DFT results

r²SCAN run on ordered Sn0.25Ge0.75 (space group P-6m2), biaxially strained by +2% in the (0001) plane finished: out-of-plane strain normal to (0001) = -0.730 %
PBEsol run on FePO4 (space group Cmcm), +2% biaxial strain in the (001) plane finished: computed electronic band gap = 0.00 eV